First-principles data

Formula; Case; Method; Remark; Result
low-density a-InGaZnO4 (ρ = 5.24 g/cm³); "H atom (neighbours Zn at 1.68 Å (which has 3 O), Zn at 1.74 Å (4 O); nearest O at 2.38 and 2.44 Å) with the most spin in its sphere at an O vacancy holding two H (charge +1; as two H on metals; the missing O was bonded to 2 In and 2 Zn; nearest metals In at 2.0 Å, In at 2.2 Å, Zn at 2.2 Å, Zn at 2.3 Å and Ga at 3.4 Å)"; DFT (r2SCAN); "a learned potential made the glass; this form is never the stable one in HSE06"; "isotropic hyperfine constant A_iso of ¹H 625 MHz; weakest principal hyperfine coupling to the hydrogen-1 nucleus 624 MHz; ¹H A-tensor principal value (middle by absolute value) 624 MHz; largest-magnitude principal value of the ¹H hyperfine tensor 628 MHz"
a-SiO2 slab with 4.1 surface OH per nm²; "HfCl4 adsorbed on a full inhibitor layer of 1,2,4-triazole (bound by triazole + OH* → C2H2N3* + H2O; 3.4 per nm²), less one molecule per cell,, 1.45 nm² of surface per supercell"; optB88-vdW//r2SCAN+rVV10; "not checked against measurements; one patch of a glass that a learned potential made; the slab has a lower form"; molecular adsorption energy (negative if bound) -1.65 eV